Relaxed structures from a DFT study of interstitial Au in ScAl7N8 (Cm)

They can include metastable forms and reference structures, such as a clean host or a free molecule. Learned potentials proposed many of the starting structures, and made any amorphous part.

A periodic cell (Al28AuN32Sc4, charge +3), relaxed in r2SCAN with forces of up to 0.11 eV/Å left:
65
Lattice="-5.0116 6.3218 5.4805 5.0116 6.3218 -5.4805 -5.0257 6.3218 -5.484" pbc="T T T"
Al 0.064 11.067 -8.208
N -0.734 9.445 -7.523
Al -2.457 12.647 -7.322
N -0.561 12.609 -7.34
Al -2.691 9.525 -7.081
Al -4.865 15.826 -5.582
Al -0.014 6.347 -5.479
N 1.932 6.424 -5.533
N 2.069 9.395 -5.522
Sc -0.003 9.456 -5.529
Al -0.099 12.514 -5.498
N -2.949 12.619 -5.495
N -2.974 15.795 -5.514
Sc -5.018 18.913 -5.474
Al -5.052 9.448 -5.424
N -3.116 9.471 -5.327
Al -2.438 14.192 -4.582
N -0.613 7.825 -4.505
N -5.605 7.933 -4.49
Al -2.484 7.868 -4.512
Al 2.552 7.911 -4.545
N -5.614 10.966 -4.498
Al -2.507 11.069 -4.49
N -0.646 11.07 -4.494
N -5.532 14.385 -4.514
N -5.708 17.18 -4.456
N -3.076 4.648 -2.817
Al 0.034 7.879 -2.758
Al 0.049 11.073 -2.769
N -3.033 14.222 -2.767
Al 0.028 4.733 -2.745
N 1.965 4.707 -2.744
Al -4.997 7.896 -2.725
N -3.075 7.891 -2.651
N 1.938 7.872 -2.745
Al -4.984 11.031 -2.739
N -3.083 11.075 -2.705
Al -4.886 14.133 -2.685
Al -2.473 6.198 -1.957
N -5.628 9.468 -1.955
N -0.604 6.299 -1.95
Al -7.503 9.475 -1.893
Al -2.395 9.541 -1.856
N -0.576 12.64 -1.939
Al -7.448 12.66 -1.871
Al -2.463 12.652 -1.867
Al -2.4 3.129 -1.849
N -0.487 3.149 -1.826
N -0.498 9.482 -1.849
N -5.543 12.621 -1.837
N -3.185 5.831 -0.206
Sc -0.001 6.304 -0.007
Sc -5.04 9.507 -0.023
N -2.918 9.736 0.006
N -7.967 12.64 -0.016
Au -2.791 7.701 0.269
Al -2.453 4.579 0.944
N -5.524 7.756 0.948
Al -7.446 11.063 0.886
Al -2.579 11.313 0.902
N -5.574 11.17 0.976
Al -1.689 9.27 1.769
N -3.063 4.755 2.727
Al -4.929 7.88 2.737
N -3.013 8.003 2.807

A periodic cell (Al28AuN32Sc4, charge -1), relaxed in r2SCAN with forces of up to 0.59 eV/Å left:
65
Lattice="-5.0116 6.3218 5.4805 5.0116 6.3218 -5.4805 -5.0257 6.3218 -5.484" pbc="T T T"
Al 0.069 11.051 -8.345
N -0.445 9.443 -7.662
Al -2.285 9.448 -7.512
N -0.518 12.532 -7.302
Al -2.424 12.575 -7.298
Al -2.5 15.765 -7.251
Au -4.211 9.39 -5.862
Sc -0.032 9.446 -5.599
N -2.096 9.455 -5.578
N -2.908 6.38 -5.476
Sc -5.027 6.541 -5.456
N 2.143 9.439 -5.5
Sc -5.026 12.359 -5.46
N -2.912 12.504 -5.474
Al -4.957 15.767 -5.48
N -3.012 15.765 -5.424
Al -2.462 14.12 -4.57
N -5.546 14.198 -4.635
N -5.546 17.333 -4.634
Al -2.257 7.872 -4.544
Al -2.245 11.026 -4.538
Al 2.148 7.696 -4.403
N -0.295 7.752 -4.435
N -0.289 11.136 -4.431
N -6.047 7.742 -4.155
N -6.02 11.115 -4.182
Al 0.043 4.751 -2.863
Al -4.942 14.158 -2.865
N -3.084 4.749 -2.785
N 1.999 4.734 -2.815
N -3.06 7.882 -2.782
N -3.06 11.005 -2.785
N -3.083 14.139 -2.785
Al -5.006 7.849 -2.651
Al -5.004 11.031 -2.657
Al 0.003 7.841 -2.601
Al 0.013 11.049 -2.6
N -0.68 3.128 -2.517
N 1.851 7.845 -2.53
Al -2.441 3.123 -2.015
N -0.631 6.233 -1.919
Al -2.499 6.275 -1.876
N -5.602 9.442 -1.855
Al -2.498 12.612 -1.875
N -0.63 12.654 -1.917
Al -2.479 9.444 -1.834
N -0.586 9.446 -1.804
Al -7.436 12.636 -1.819
N -5.531 12.671 -1.833
N -3.067 6.344 -0.066
N -3.075 12.541 -0.069
Al -4.963 12.612 -0.057
Al -4.955 6.277 -0.048
N -2.951 9.444 -0.011
Sc -5.044 9.444 0.137
Al -1.111 3.101 0.617
N -5.619 7.659 0.882
Al -2.405 7.863 0.856
Al -2.404 11.026 0.855
Al -7.474 11.088 0.91
N -5.62 11.23 0.876
Al -2.845 4.861 1.07
Al -4.971 7.821 2.627
N -3.011 7.836 2.666
N -3.148 4.72 2.941

A periodic cell (Al28AuN32Sc4, atomic moments summing to 0.7 μB), relaxed in r2SCAN with forces of up to 0.32 eV/Å left:
65
Lattice="-5.0116 6.3218 5.4805 5.0116 6.3218 -5.4805 -5.0257 6.3218 -5.484" pbc="T T T"
Al 0.076 11.047 -8.32
N -0.44 9.443 -7.604
Al -2.275 9.445 -7.518
N -0.516 12.548 -7.302
Al -2.42 12.576 -7.302
Al -2.512 15.765 -7.274
Au -4.258 9.421 -6.022
Sc -0.071 9.443 -5.555
N -2.905 6.358 -5.476
Sc -5.013 6.474 -5.469
N -2.214 9.447 -5.531
N 2.132 9.441 -5.461
Sc -5.014 12.419 -5.471
N -2.908 12.528 -5.476
Al -4.963 15.766 -5.485
N -3.023 15.765 -5.446
Al -2.467 14.144 -4.575
N -5.547 14.216 -4.607
N -5.547 17.315 -4.608
Al -2.268 7.839 -4.529
Al -2.264 11.051 -4.528
N -0.336 7.731 -4.441
Al 2.18 7.687 -4.423
N -0.334 11.155 -4.441
N -5.993 7.745 -4.216
N -5.98 11.127 -4.229
N -3.069 4.729 -2.777
N 2.004 4.727 -2.813
Al 0.049 4.75 -2.846
N -3.063 7.876 -2.785
N -3.063 11.011 -2.786
Al -4.936 14.161 -2.839
N -3.069 14.157 -2.777
Al -4.995 7.839 -2.677
Al -4.994 11.044 -2.68
Al 0.014 7.838 -2.619
N 1.868 7.837 -2.565
Al 0.018 11.049 -2.62
N -0.638 3.123 -2.272
Al -2.478 3.121 -1.951
N -0.628 6.238 -1.923
Al -2.499 6.274 -1.871
N -5.617 9.443 -1.924
Al -2.461 9.444 -1.854
Al -2.499 12.612 -1.871
N -0.628 12.648 -1.922
N -0.569 9.445 -1.818
Al -7.432 12.633 -1.822
N -5.528 12.657 -1.826
N -3.079 6.354 -0.063
N -3.082 12.531 -0.064
Al -4.974 6.305 -0.033
Sc -5.01 9.444 0.031
N -2.931 9.443 -0.031
Al -4.977 12.581 -0.036
Al -1.101 3.112 0.647
N -5.615 7.731 0.903
Al -2.405 7.869 0.856
Al -2.404 11.018 0.855
Al -7.479 11.064 0.906
N -5.615 11.156 0.902
Al -2.822 4.873 1.053
Al -4.964 7.815 2.635
N -3.008 7.839 2.667
N -3.139 4.728 2.91

A periodic cell (Al56AuN64Sc8, charge +1), relaxed in r2SCAN with forces of up to 0.15 eV/Å left:
129
Lattice="-10.0372 -6.3218 -0.0035 10.0372 -6.3218 0.0035 0.0141 -6.3218 10.9645" pbc="T T T"
Sc -0.002 -12.644 0.015
N -2.941 -9.481 0.023
Al 0.045 -9.485 0.034
N 1.983 -9.492 0.006
Al -4.987 -6.322 0.026
N -3.024 -6.322 0.022
Al 5.065 -6.322 0.033
N 7.016 -6.322 0.046
N -2.941 -3.164 0.023
Al 0.044 -3.159 0.035
N 1.983 -3.152 0.007
Al 2.549 -11.08 0.939
Al -2.432 -11.045 0.949
Al -7.488 -7.886 0.936
Al -2.461 -7.918 0.942
Al 2.576 -7.906 0.889
Al -2.46 -4.726 0.942
Al 2.575 -4.738 0.89
N -0.554 -10.965 1.004
N -0.579 -8 0.976
Al 7.605 -7.92 0.952
N -5.609 -7.806 0.982
N 4.455 -7.819 0.973
N -5.608 -4.838 0.981
N 4.454 -4.826 0.974
N -0.579 -4.645 0.978
N -0.554 -1.679 1.005
Al -4.887 -11.048 2.704
Al -5.012 -7.9 2.733
N -3.111 -7.91 2.744
Al 0.042 -7.944 2.707
N 1.991 -7.908 2.701
Al 5.15 -7.918 2.707
Al -5.011 -4.745 2.733
N -3.11 -4.736 2.744
Al 0.043 -4.703 2.71
N 1.99 -4.736 2.702
N -3.007 -11.055 2.751
Al 0.045 -11.046 2.77
N 1.957 -11.044 2.761
Al -9.993 -7.921 2.767
N -8.081 -7.922 2.758
N 7.031 -7.911 2.754
Al 2.82 -6.32 3.392
N -5.621 -6.322 3.545
N -0.697 -6.324 3.527
N 4.622 -6.322 3.454
Al 2.518 -12.644 3.636
Al -7.439 -9.495 3.645
N -5.53 -9.498 3.645
Al -2.479 -9.476 3.644
N -0.59 -9.465 3.575
Al 2.599 -9.471 3.648
N 4.508 -9.468 3.648
Al 7.558 -9.491 3.647
Al -2.575 -6.323 3.567
N -0.59 -3.181 3.575
Al -2.431 -12.644 3.669
N -0.503 -12.644 3.671
Au 0.904 -6.342 4.823
N -2.949 -12.643 5.483
Al 0.053 -12.643 5.508
N 2.029 -12.644 5.497
Sc 4.996 -12.644 5.483
N -7.924 -9.509 5.484
Al -4.979 -9.493 5.483
N -3.061 -9.527 5.471
N 2.114 -9.457 5.488
Al 5.058 -9.474 5.486
Sc 0.021 -9.408 5.518
N 6.976 -9.439 5.474
N -2.915 -6.322 5.529
Sc 4.957 -6.323 5.493
Sc 0.02 -3.235 5.519
N 2.71 -6.322 5.562
Al -1.088 -6.319 5.84
Al -2.459 -14.185 6.424
N -0.556 -14.154 6.448
Al 2.567 -14.244 6.421
Al -2.459 -11.101 6.424
N -0.555 -11.132 6.447
Al 2.567 -11.043 6.421
Al -7.318 -11 6.48
N 4.475 -10.973 6.474
N -5.465 -10.915 6.521
N 4.573 -8.052 6.525
N -5.562 -7.993 6.47
Al 2.721 -7.967 6.485
Al 7.352 -10.889 6.558
Al -2.684 -8.075 6.555
N -0.829 -7.914 6.632
N -0.83 -4.726 6.632
Al 0.041 -14.212 8.221
N 1.955 -14.219 8.226
N -8.106 -11.082 8.212
Al 0.041 -11.075 8.222
N 1.955 -11.069 8.226
N 1.931 -7.884 8.216
Al 0.02 -17.396 8.279
Al -4.92 -14.251 8.263
N -3.022 -14.242 8.259
Al 4.99 -14.249 8.278
Al -4.921 -11.038 8.262
N -3.022 -11.045 8.259
Al 4.99 -11.039 8.277
N 6.878 -11.028 8.344
N -3.159 -7.938 8.34
Al 0.02 -7.892 8.279
N -0.591 -12.644 9.018
N -5.666 -9.504 9.042
N 4.372 -9.463 9.046
N -0.641 -6.322 9.049
Al 2.499 -15.817 9.125
Al -7.439 -12.644 9.124
N -5.514 -12.644 9.14
Al -2.469 -12.644 9.132
Al 2.566 -12.644 9.132
Al 2.499 -9.471 9.125
Al -2.413 -15.792 9.184
N -0.501 -15.797 9.171
N 4.47 -12.644 9.162
Al 7.505 -12.644 9.163
Al -2.413 -9.495 9.184
N -0.501 -9.491 9.172
N -7.956 -12.644 10.947
Sc -4.996 -15.795 10.956
Sc 0.013 -12.644 10.955
N 2.083 -12.644 10.954
Sc -4.996 -9.494 10.956

A periodic cell (Al56AuN64Sc8, charge -1), relaxed in r2SCAN:
129
Lattice="-10.0372 -6.3218 -0.0035 10.0372 -6.3218 0.0035 0.0141 -6.3218 10.9645" pbc="T T T"
Sc 0 -12.49 0.044
Sc 0.015 -6.43 0.036
Al -5.009 -6.314 0.011
N -3.068 -6.292 0
N 2.107 -6.325 0.008
N -2.936 -3.168 0.005
Al 0.04 -3.161 0.04
N 2.012 -3.176 0.02
N -2.847 -9.523 0.06
Al -1.027 -9.666 0.614
Al 2.628 -11.051 0.913
Al -7.468 -7.903 0.935
Al 7.6 -7.941 0.944
Al 2.567 -4.753 0.939
Al -2.452 -4.712 0.938
N -5.553 -7.842 0.986
Al -2.644 -7.772 1.042
Al 2.716 -7.84 0.961
N -5.518 -4.876 1.024
N 4.492 -4.82 0.994
N -0.55 -4.697 0.973
N -0.546 -1.662 0.982
Al -2.812 -11.296 1.127
N 4.571 -7.738 1.068
N -0.803 -7.933 1.154
N -1.04 -11.308 1.405
N 1.936 -11.042 2.737
Al -9.997 -7.92 2.748
N -8.08 -7.911 2.747
N 1.935 -7.933 2.72
Al 0.044 -4.737 2.749
Al -5.041 -7.887 2.784
N -3.152 -7.882 2.841
Al 0.029 -7.928 2.795
Al 5.123 -7.873 2.789
N 7.025 -7.882 2.794
Al -4.936 -4.764 2.753
N -3.027 -4.759 2.776
Al 4.931 -4.761 2.828
N 1.962 -4.74 2.753
N -3.253 -11.098 2.935
Al 0.023 -11.104 2.854
N -5.649 -6.305 3.546
Al 2.516 -12.628 3.625
N -0.648 -9.495 3.57
Al 2.609 -9.488 3.638
Al 2.492 -6.35 3.644
N 4.35 -6.356 3.577
N -0.572 -3.176 3.571
N -0.478 -12.681 3.747
Al -2.393 -12.642 3.705
Al -7.499 -9.474 3.67
N -5.6 -9.467 3.689
Al -2.55 -9.496 3.684
N 4.535 -9.484 3.669
Al 7.584 -9.485 3.666
Al -2.416 -6.321 3.692
N -0.499 -6.334 3.681
N -2.928 -12.645 5.514
Al 0.093 -12.613 5.522
N 2.034 -12.617 5.486
Sc 5.032 -12.624 5.47
N -7.979 -9.48 5.489
Al -4.968 -9.482 5.513
N -3.017 -9.482 5.531
Sc 0.025 -9.483 5.495
N 2.094 -9.479 5.464
Al 5.089 -9.48 5.519
N 7.053 -9.483 5.524
Al 0.063 -6.355 5.508
N -2.938 -6.327 5.496
N 1.999 -6.342 5.49
Sc 5.049 -6.335 5.476
Sc -0.024 -15.806 5.555
Al 2.585 -14.218 6.388
N -0.548 -14.049 6.42
Al -7.459 -11.062 6.392
Al -2.42 -11.083 6.437
Al 7.61 -11.097 6.449
N -5.575 -10.986 6.434
Al 2.579 -11.035 6.426
N -5.572 -7.977 6.435
Al -2.425 -7.887 6.433
Al 2.573 -7.921 6.425
N -0.558 -4.913 6.434
Al -2.417 -14.195 6.452
N -0.537 -11.139 6.492
N 4.456 -10.956 6.474
N 4.451 -8.001 6.472
N -0.548 -7.83 6.483
Al -4.989 -14.23 8.225
N -3.106 -14.213 8.245
Al 0.077 -14.175 8.156
N 2.004 -14.189 8.188
N -8.018 -11.067 8.197
Al -4.895 -11.076 8.18
N -3.002 -11.074 8.235
N 1.968 -11.074 8.241
Al 5.05 -11.054 8.228
N 6.935 -11.08 8.244
Al -4.89 -7.892 8.175
N -3.009 -7.902 8.227
N 1.965 -7.893 8.235
Al 0.048 -4.774 8.206
Al 0.054 -11.078 8.261
Al 0.048 -7.891 8.258
N -0.662 -15.755 8.623
N -5.415 -9.483 8.89
Al -2.43 -15.807 9.021
Al 2.781 -15.746 8.974
N 4.415 -9.482 9.037
N -0.605 -6.34 9.045
Al -2.471 -12.655 9.131
N -0.578 -12.656 9.059
Al 2.601 -12.651 9.13
N 4.506 -12.655 9.125
Al -7.432 -12.639 9.132
N -5.517 -12.633 9.125
Al 7.562 -12.648 9.133
Al 2.526 -9.481 9.13
Al -2.427 -9.485 9.154
N -0.495 -9.491 9.159
Au 0.839 -16.343 10.454
Sc -4.96 -15.808 10.945
N 2.819 -15.667 10.878
N 6.945 -12.72 10.945
Sc 4.95 -15.79 10.952
N -7.877 -12.684 10.96
Al 5.048 -12.666 10.96

A periodic cell (Al56AuN64Sc8, charge -2, atomic moments summing to 0.5 μB), relaxed in r2SCAN with forces of up to 0.12 eV/Å left:
129
Lattice="-10.0372 -6.3218 -0.0035 10.0372 -6.3218 0.0035 0.0141 -6.3218 10.9645" pbc="T T T"
Sc -5.005 -9.482 0.03
Al 0.066 -9.483 0.044
Al -4.95 -6.368 0.037
N -3.015 -6.354 0.001
N -7.962 -6.318 0.039
N 2.076 -6.326 0.044
Al 5.089 -6.276 0.041
N 7.024 -6.29 0.005
N -2.989 -3.161 0.018
Al 0.031 -3.161 0.045
N 2.035 -9.482 0.055
Sc 4.958 -9.483 0.13
N 1.98 -3.161 0.074
Al -2.454 -11.039 0.943
Al -2.454 -7.926 0.943
Al 7.582 -7.896 0.908
Al -2.456 -4.747 0.905
Al 2.604 -11.094 0.998
N -0.578 -10.958 0.994
N -0.578 -8.007 0.994
Al -7.453 -7.882 0.965
Al 2.605 -7.871 0.999
N -5.575 -7.834 1.022
N 4.468 -7.694 0.958
N -5.57 -4.949 0.955
Al 2.584 -4.762 0.969
N 4.463 -4.809 1.025
N -0.57 -4.673 0.953
N -0.57 -1.65 0.953
Al -9.921 -7.889 2.694
Al 5.088 -7.876 2.725
N 7.028 -7.884 2.706
Al -4.95 -4.767 2.724
N -3.009 -4.759 2.702
Al 0.116 -4.755 2.697
Al -4.983 -11.089 2.798
N -3.067 -11.077 2.753
Al 0.014 -11.059 2.751
N 1.89 -11.085 2.778
N -8.031 -7.895 2.761
Al -4.984 -7.876 2.798
N -3.068 -7.888 2.754
Al 0.014 -7.907 2.751
N 1.89 -7.882 2.779
N 2.007 -4.75 2.765
N 4.29 -9.481 2.994
N -0.394 -3.161 3.394
N -0.627 -9.483 3.546
Al 2.573 -9.483 3.547
Al 7.785 -9.482 3.49
Al -2.43 -12.659 3.648
N -0.523 -12.658 3.642
Al -2.515 -9.483 3.644
N -5.624 -6.308 3.594
Al -2.43 -6.307 3.649
N -0.523 -6.308 3.642
N 4.414 -6.336 3.598
Al 2.53 -12.637 3.673
Al -7.447 -9.483 3.682
N -5.517 -9.483 3.685
Al 2.53 -6.33 3.673
Au 5.791 -9.497 5.118
N 7.904 -9.48 5.361
Al -0.015 -12.672 5.492
N 1.898 -12.711 5.48
N -2.865 -12.632 5.48
Sc 5.055 -12.383 5.532
N -7.917 -9.483 5.5
Al -4.977 -9.483 5.538
N -2.988 -9.483 5.505
Sc -0.003 -9.483 5.468
Sc 9.986 -9.483 5.471
Sc 5.056 -6.583 5.532
N -2.864 -6.335 5.48
Al -0.014 -6.294 5.493
N 1.898 -6.255 5.48
N 2.106 -9.484 5.557
Al 3.899 -9.487 6.175
Al -2.366 -14.234 6.38
Al 2.604 -14.245 6.428
Al -2.458 -11.081 6.423
Al 7.67 -11.052 6.382
Al -7.433 -11.043 6.424
Al -2.457 -7.885 6.423
N -0.483 -14.086 6.541
N -0.53 -11.141 6.491
N -5.536 -11.032 6.453
N -5.537 -7.934 6.452
N -0.53 -7.825 6.491
N -0.484 -4.879 6.54
Al 2.205 -11.261 6.595
Al 2.208 -7.708 6.593
N 3.989 -11.198 6.837
N 3.993 -7.774 6.832
N -3.099 -14.256 8.199
Al -4.979 -11.057 8.234
N -3.059 -11.062 8.238
N 6.938 -11.032 8.203
Al -4.979 -7.908 8.234
N -3.059 -7.904 8.238
Al -5.014 -14.223 8.317
Al 0.095 -14.201 8.255
N 2.006 -14.205 8.277
Al -9.943 -11.086 8.251
N -8.032 -11.083 8.273
Al -0.086 -11.081 8.314
Al 5.024 -11.067 8.321
Al -0.084 -7.885 8.313
N 1.774 -11.092 8.418
N 1.776 -7.874 8.417
Al -2.416 -15.805 9.112
Al -2.523 -12.678 9.11
N -0.661 -12.682 9.054
Al 7.515 -12.61 9.113
N -5.578 -9.483 9.071
N 4.356 -9.483 9.083
N -0.66 -6.285 9.053
N -0.482 -15.805 9.16
Al 2.579 -15.805 9.157
N 4.531 -12.653 9.215
Al -7.424 -12.646 9.194
N -5.508 -12.635 9.21
Al 2.614 -12.641 9.198
Al -2.502 -9.483 9.165
N -0.606 -9.482 9.193
Al 2.451 -9.483 9.191
N -2.921 -15.804 10.944
Sc 0.028 -18.943 10.957
Sc 0.029 -12.666 10.957

A periodic cell (Al56AuN64Sc8, atomic moments summing to 0.7 μB), relaxed in r2SCAN:
129
Lattice="-10.0372 -6.3218 -0.0035 10.0372 -6.3218 0.0035 0.0141 -6.3218 10.9645" pbc="T T T"
Sc 0.009 -12.505 0.042
Sc 4.94 -9.48 0.006
Sc 0.01 -6.405 0.041
N -7.912 -6.327 0.005
Al -5.003 -6.307 0.012
N -3.073 -6.277 0.002
N 2.1 -6.333 0.013
Al 5.031 -6.344 0.004
N -2.951 -3.16 0.009
Al 0.043 -3.154 0.04
N 2.015 -3.166 0.025
N -2.852 -9.504 0.082
Al -1.049 -9.575 0.665
Al -7.472 -7.891 0.941
Al 7.589 -7.937 0.949
Al 2.563 -4.754 0.945
Al -2.461 -4.701 0.946
Al 2.655 -11.076 0.952
N -5.557 -7.828 0.991
Al 2.692 -7.849 0.975
N -5.51 -4.879 1.038
N 4.485 -4.823 0.999
N -0.558 -4.677 0.975
N -0.55 -1.641 0.972
Al -2.776 -11.281 1.114
N 4.546 -7.755 1.056
Al -2.672 -7.736 1.065
N -0.821 -7.871 1.192
N -0.969 -11.241 1.347
N 1.926 -11.041 2.739
Al -10.004 -7.914 2.746
N -8.088 -7.906 2.749
N 1.929 -7.928 2.733
Al 0.037 -4.728 2.75
Al -5.051 -7.882 2.796
Al 0.026 -7.903 2.825
Al 5.107 -7.875 2.788
N 7.009 -7.881 2.792
Al -4.937 -4.764 2.771
N -3.031 -4.759 2.778
Al 4.948 -4.762 2.825
N 1.954 -4.736 2.755
N -3.222 -11.1 2.916
Al 0.02 -11.097 2.867
N -3.164 -7.872 2.86
Al 2.504 -12.629 3.641
N -0.653 -9.486 3.57
N 4.353 -6.35 3.576
N -5.663 -6.302 3.56
N -0.59 -3.165 3.554
Al -2.415 -12.653 3.722
N -0.499 -12.677 3.745
Al -7.495 -9.474 3.667
N -5.594 -9.472 3.692
Al -2.555 -9.489 3.693
Al 2.599 -9.485 3.651
N 4.523 -9.483 3.673
Al 7.567 -9.483 3.664
Al -2.422 -6.313 3.708
N -0.505 -6.314 3.698
Al 2.491 -6.341 3.65
Sc -0.012 -15.802 5.517
N -2.94 -12.649 5.527
Al 0.07 -12.631 5.537
N 2.011 -12.622 5.496
Sc 5.027 -12.627 5.484
N -7.973 -9.478 5.488
Al -4.97 -9.481 5.522
N -3.018 -9.481 5.538
Sc 0.008 -9.484 5.505
N 2.079 -9.48 5.474
Al 5.074 -9.479 5.524
N 7.037 -9.484 5.523
N -2.944 -6.322 5.511
Al 0.058 -6.343 5.516
N 1.995 -6.336 5.498
Sc 5.034 -6.335 5.486
Al 2.582 -14.219 6.394
N -0.562 -14.087 6.448
Al -7.457 -11.058 6.391
Al -2.429 -11.083 6.445
Al 7.594 -11.088 6.449
Al 2.567 -11.038 6.434
Al -2.431 -7.883 6.441
Al 2.564 -7.92 6.433
N -0.57 -4.882 6.429
Al -2.435 -14.205 6.452
N -0.548 -11.15 6.5
N -5.577 -10.982 6.451
N 4.445 -10.957 6.481
N -5.577 -7.981 6.452
N 4.443 -8.001 6.483
N -0.55 -7.818 6.492
Al -4.991 -14.232 8.233
Al 0.078 -14.182 8.176
N 2.003 -14.196 8.201
N -8.028 -11.067 8.199
Al -4.898 -11.072 8.194
N -3.008 -11.073 8.245
N 1.961 -11.073 8.25
Al 5.044 -11.053 8.235
Al -4.893 -7.891 8.189
N -3.01 -7.899 8.239
N 1.961 -7.888 8.248
Al 0.053 -4.794 8.166
N -3.099 -14.224 8.254
Al 0.048 -11.079 8.267
N 6.936 -11.069 8.254
Al 0.046 -7.889 8.264
N -0.643 -15.787 8.738
N -5.429 -9.479 8.924
Al 2.779 -15.762 8.973
N 4.418 -9.482 9.049
Al -2.454 -15.809 9.059
Al -2.473 -12.654 9.136
N -0.582 -12.664 9.064
N 4.506 -12.654 9.134
Al -7.433 -12.635 9.135
N -5.522 -12.632 9.133
Al 2.6 -12.647 9.137
Al 7.559 -12.643 9.138
Al 2.526 -9.48 9.134
N -0.598 -6.32 9.052
Al -2.429 -9.484 9.16
N -0.499 -9.486 9.165
Au 0.778 -16.182 10.376
N 2.732 -15.743 10.935
Sc -4.975 -15.804 10.96
N 6.951 -12.71 10.956

A periodic cell (Al56AuN64Sc8, charge +2, atomic moments summing to 0.8 μB), relaxed in r2SCAN:
129
Lattice="-10.0372 -6.3218 -0.0035 10.0372 -6.3218 0.0035 0.0141 -6.3218 10.9645" pbc="T T T"
Al 0.042 -9.511 0.009
N 1.994 -9.498 0.01
Sc 4.972 -9.475 0.004
Al 4.989 -6.292 0.005
Sc -0.025 -0.061 0.011
Au -2.87 -4.944 0.234
Al 2.528 -11.098 0.935
Al -2.455 -11.043 0.948
Al 2.532 -7.892 0.939
Al 7.437 -7.664 0.921
Al 2.542 -4.761 0.936
N -0.564 -11.016 0.979
Al -2.443 -8.059 0.952
N -0.565 -8.018 0.981
Al -7.496 -7.912 0.955
N -5.659 -7.864 1.02
N 4.425 -7.792 0.985
N -5.611 -4.881 0.968
N 4.411 -4.825 0.99
N -0.417 -4.574 1.016
N -0.701 -1.787 1.045
Al -1.695 -3.444 1.735
Al 0.042 -11.052 2.746
Al 0.047 -7.95 2.746
Al -4.977 -7.89 2.745
N -3.066 -7.884 2.742
Al 5.011 -7.882 2.747
Al -4.967 -4.761 2.728
Al 5.046 -4.757 2.743
Al 0.048 -14.209 2.785
N -3.076 -11.085 2.75
N 1.947 -11.063 2.752
N -8.117 -7.932 2.763
N 1.952 -7.927 2.756
N 6.961 -7.905 2.755
Al 0.15 -4.822 2.809
N 1.992 -4.734 2.778
N -3.041 -4.637 2.815
N -0.754 -3.197 3.442
N -0.628 -9.5 3.537
N -5.623 -6.319 3.53
Al 2.529 -12.646 3.642
Al -2.512 -9.483 3.646
Al -2.423 -6.296 3.624
N 4.411 -6.323 3.553
Al -2.438 -12.621 3.678
N -0.529 -12.649 3.664
Al -7.421 -9.483 3.667
N -5.522 -9.483 3.667
Al 2.584 -9.498 3.655
N 4.515 -9.486 3.663
N -0.505 -6.347 3.657
Al 2.536 -6.347 3.656
Al 7.334 -9.432 3.862
Sc -0.02 -3.179 5.431
N -2.951 -12.656 5.483
Al 0.044 -12.656 5.513
N 1.984 -12.659 5.487
N -7.995 -9.494 5.464
Al -4.977 -9.487 5.514
N -3.025 -9.488 5.495
Sc -0.006 -9.494 5.476
N 2.067 -9.496 5.472
Al 4.978 -9.493 5.55
Sc -5.02 -6.331 5.473
N -2.943 -6.315 5.45
Al 0.037 -6.334 5.515
N 1.982 -6.326 5.492
Sc 5.008 -6.326 5.495
N 6.939 -9.48 5.613
Al 2.55 -14.251 6.42
Al -2.463 -14.213 6.434
N -0.578 -14.165 6.445
Al -7.491 -11.055 6.42
Al -2.466 -11.079 6.416
Al 2.54 -11.068 6.423
Al 7.565 -11.099 6.444
Al -2.468 -7.882 6.401
Al 2.533 -7.921 6.421
N -0.587 -11.174 6.463
N -5.607 -10.969 6.468
N 4.415 -10.996 6.475
N -5.606 -8.004 6.461
N 4.404 -7.993 6.469
N -0.586 -7.813 6.46
N -0.583 -4.826 6.455
N -3.096 -14.297 8.179
Al 0.042 -14.239 8.217
N 1.94 -14.224 8.228
N -8.107 -11.084 8.226
Al -5.009 -11.058 8.231
N -3.087 -11.061 8.243
Al 0.032 -11.102 8.214
N 1.931 -11.087 8.234
Al 5.046 -11.061 8.225
N 6.953 -11.067 8.227
Al -4.997 -7.923 8.219
N -3.084 -7.901 8.208
Al 0.031 -7.881 8.208
N 1.923 -7.905 8.227
Al 5.036 -7.936 8.216
Al 0.03 -4.761 8.227
Al -2.504 -12.746 9.018
N -0.626 -12.671 9.011
N -5.639 -9.487 9.031
N 4.406 -9.496 9.022
N -0.624 -6.33 9.044
Al -2.44 -15.833 9.128
N -0.523 -15.818 9.139
Al 2.51 -15.816 9.111
Al -7.488 -12.659 9.11
N -5.589 -12.664 9.108
Al 2.566 -12.655 9.127
N 4.48 -12.651 9.137
Al 7.522 -12.633 9.096
N -0.52 -9.488 9.119
Al 2.536 -9.492 9.087
Al -2.428 -9.437 9.101
N -3.195 -13.164 10.759
N -2.931 -15.89 10.949
Al -5.102 -12.753 10.949
N 6.961 -12.539 10.933
Al 0.156 -9.472 10.878
N -7.985 -12.676 10.957
Sc -0.029 -12.647 10.958
N 2.046 -12.648 10.959
N 2.026 -9.476 10.952
Sc 5.037 -9.49 10.955
N -2.935 -9.211 10.959
